Simulation summary

* the reaction CHC* → C2* + H* on Mo/N-terminated β-Mo2N(001): harmonic transition-state theory on optB88-vdW//rev-vdW-DF2 (remark: the same calculation in rev-vdW-DF2 missed its lab check on barriers) lg(k_fwd/s⁻¹) at 200 °C 2.5, lg(k_fwd/s⁻¹) at 300 °C 4.3, lg(k_fwd/s⁻¹) at 400 °C 5.6, log10 k_b (s⁻¹ per site, unit coverages) at 300 °C 4.8
* thermally activated (plasma-free) ALD of MoSi2 on tetragonal MoSi2(112) with Si termination, half-cycles in the order MoBr4, SiH3Cl, doses: 10 Pa for 2 s then 100 Pa for 10 s, with 5 s purges: a mean-field microkinetic model on optB88-vdW//rev-vdW-DF2 (worse than guessing on published processes) (remark: this model missed its lab check; growth from the precursor alone may be false; some by-products' volatility is assumed; self-limited growth, off the film's composition) net Mo GPC at 300 °C 0.37 atoms/nm², net Si GPC at 300 °C 0.14 atoms/nm²
* Si(001)-2x1 with a chemisorbed H layer, band of the antisymmetric B-H stretch of BH2 bonded to two Si (one mode per cell) at the reacting site after the step BH3(g) + H* → BH2* + H2(g) (at a surface Si atom), slab model with a cell area of 2.4 nm²: DFT (PBEsol) (remark: the product may have lower forms) vibrational frequency in the harmonic approximation 2504 1/cm
* CH2NCCH* dissociation to CH2NCC* + H* on the NiSi(111) surface exposing both Ni and Si: RPBE//rev-vdW-DF2 (remark: the surface itself rearranges; the barrier may be too low, as DFT didn't follow the whole path) activation energy (E_a) relative to the adsorbed reactant state 1.72 eV, apparent activation energy relative to the gas-phase reactant -0.84 eV
* gas-phase oxidative addition CuCp + Si2H6 → Cu(SiH3)2Cp: transition-state theory with Eckart tunneling on r2SCAN-D4//ωB97X-D3(BJ) (remark: the same calculation in ωB97M-V missed its lab check on rates; in ωB97M-V at 300 °C it's limited by collisions, so only an upper bound; overstated, as the saddle lies below the reactants; may be far slower at low pressure) base-10 logarithm of the limiting high-pressure rate constant k_∞ in cm³ molecule⁻¹ s⁻¹ at 100 °C -9.5, base-10 logarithm of the limiting high-pressure rate constant k_∞ in cm³ molecule⁻¹ s⁻¹ at 200 °C -9.4, base-10 logarithm of the limiting high-pressure rate constant k_∞ in cm³ molecule⁻¹ s⁻¹ at 300 °C -9.4, base-10 logarithm of the limiting high-pressure rate constant k_∞ in cm³ molecule⁻¹ s⁻¹ at 400 °C -9.3
* (-111)-oriented monoclinic HfO2 after surface hydroxylation (2.3 × 10¹⁴ terminal and 2.3 × 10¹⁴ bridging OH groups/cm²), C atom (in C9H21HfO3; bonded to H, O and 2 C; one of 3 alike) of the adsorbed product of the step O-H* + Hf(OiPr)4 → O-Hf(OiPr)3* + iPrOH, at a coverage of 0.76/nm²: HSE06 ΔSCF on r2SCAN+rVV10 geometries (remark: its lab check passed, but had no case like this; the product may have lower forms) BE(C 1s) relative to E_vac of the surface prior to adsorption (single-line experimental calibration) 291.89 eV
* clean W(110) vs. amorphous SiO2 with 4.1 OH/nm², initial uptake of HfCl4 after the inhibitor 3-hexyne (100 Pa; a layer with a one-molecule gap in each cell wherever it stays), P_prec = 10 Pa: transition-state theory on optB88-vdW//r2SCAN+rVV10 (no better than guessing on published processes) (remark: r2SCAN+rVV10 missed its lab check on sticking probabilities; first steps on ideal surfaces, not a film's selectivity; one patch of a glass that a learned potential made; the limits are for a further step that takes 1 s or no time; the slab has a lower form; this approach missed its lab check on selectivity; uptake on W(110) is rough) lower limit of log10 of the uptake-rate ratio W(110)/SiO2 at 250 °C -2.4, lower limit of log10 of the uptake-rate ratio W(110)/SiO2 at 350 °C -4.8, upper bound for the uptake rate on W(110) relative to that on SiO2, as log10, at 250 °C -1.3, upper bound for the uptake rate on W(110) relative to that on SiO2, as log10, at 350 °C -1.7
* bare InP (110) substrate, O atom (bonded to P and 2 In of the surface) of reacted O3 (split into 3 × O (on In and P)), at a coverage of 0.68/nm²: r2SCAN+rVV10 (remark: other products may be lower) O–P bond length to the surface 1.58 angstrom, smallest r(O–In) to a substrate atom 2.21 angstrom, longest O–In(surf) bond length 2.37 angstrom, vertical distance above the highest heavy atom of the adsorbate-free surface -2.4 angstrom
* short-circuited MoSi2/o-Hf0.5Zr0.5O2/MoSi2 heterostructure (polar Pca2_1 phase, Si-terminated electrodes, all layers (001)-oriented), 8 cation planes thick, ordered alloy, tetragonal MoSi2 strained to fit the film, abrupt single-domain model, polarization counted from cubic fluorite, polarized from bottom to top, with one O moved from the film's outermost layer into the electrode at the bottom interface, one per 53 Å², neutral cell, planes counted from the interface that the polarization points away from: r2SCAN+rVV10 (remark: not checked against measurements) local band energy relative to E_F in cation plane 1, with the defect minus without -0.20 eV, local band energy relative to E_F in cation plane 2, with the defect minus without -0.24 eV, local band energy relative to E_F in cation plane 3, with the defect minus without -0.20 eV, local band energy relative to E_F in cation plane 4, with the defect minus without -0.17 eV, local band energy relative to E_F in cation plane 5, with the defect minus without -0.13 eV, local band energy relative to E_F in cation plane 6, with the defect minus without -0.09 eV
* gas-phase reaction Hf(OMe)4 → Hf(OMe)3 + OMe: a collision-limit estimate on r2SCAN-D4//PBE0-D3(BJ) (remark: not checked against measurements) log10 of the upper-bound first-order rate constant (s⁻¹) in the high-pressure limit at 200 °C -29.6, log10 of the upper-bound first-order rate constant (s⁻¹) in the high-pressure limit at 300 °C -20.7, log10 of the upper-bound first-order rate constant (s⁻¹) in the high-pressure limit at 400 °C -14.4
* non-crystalline In–Ga–Zn oxide with [In]:[Ga]:[Zn] = 1:3:2, O atom (bonded to 1 In and 2 Ga; 3.92 Å from the defect) at an O vacancy holding two H (charge +2; as one H on metal and a hydroxyl; the missing O was bonded to 1 In, 1 Ga and 2 Zn; nearest metals Ga at 1.7 Å, Zn at 2.1 Å, Zn at 2.3 Å, In at 2.8 Å and Ga at 3.5 Å): DFT (r2SCAN) (remark: such values missed their lab check; a learned potential made the glass) ¹⁷O QCC (C_Q) 5.04 MHz, EFG asymmetry parameter η 0.53
* a-InGaZnO4, O atom (bonded to 1 In, 1 Ga and 2 Zn; 3.24 Å from the defect) at an O vacancy (charge 0; the missing O was bonded to 1 In, 1 Ga and 2 Zn; nearest metals Ga at 1.7 Å, Zn at 1.8 Å, Zn at 2.3 Å, In at 2.4 Å and Zn at 3.2 Å): HSE06 on r2SCAN geometries (remark: such values missed their lab check; a learned potential made the glass; the sign means little, as η is near 1) ¹⁷O QCC (C_Q) -1.26 MHz
* alpha-quartz SiO2 (P3221), P on Si's site next to a vacancy of O, net spin 0 μB at charge +3 and 1 μB at charge +2, in a metastable form at charge +2: hybrid DFT (HSE06) (remark: it has rearranged away from the named sites; the pair isn't bound at some charges; an unsure charge correction) ΔQ (+3/+2) 3.62 amu^½ Å, max. atomic displacement, +3/+2 0.42 angstrom
* bare Mo(110), reaction MoO2Cl2 → MoOCl2* + O* at a full inhibitor layer of HCOOH (bound by HCOOH → CHO2* + ½ H2; 7.2 per nm²), 1.54 nm² cell, gas at 10 Pa: transition-state theory on r2SCAN+rVV10 (remark: not checked against measurements; from a constrained structure, not a true saddle; the adsorbed precursor is ionized, so this holds only at about one per cell; the product can fall back, so it assumes a further step that takes 1 s; with estimated vibrations) log10(net TOF / s⁻¹) at 250 °C, without competing reactions -6.2, log10(net TOF / s⁻¹) at 400 °C, without competing reactions -8.0, log10(net TOF / s⁻¹) at 550 °C, without competing reactions -9.1
* amorphous WO3, OH coverage 4.1 nm⁻² (native WOx model), reaction O-H* + MoCl5 → O-MoCl4* + HCl, 1.46 nm² periodic slab model: optB88-vdW//r2SCAN+rVV10 (remark: not checked against measurements; one patch of a glass that a learned potential made) reaction energy to the adsorbed products, relative to the separated reactants -0.39 eV, ΔE_r for non-interacting reactants going to non-interacting products 0.02 eV, ΔE_r for non-interacting reactants going to non-interacting products, with the surface annealed -0.06 eV, energy of desorption of the volatile product 0.40 eV
* lone Ir adatom on 3% biaxially compressed Cu(111): DFT (PBEsol) (remark: not checked against measurements) adatom migration barrier for hopping in the most favorable direction 0.107 eV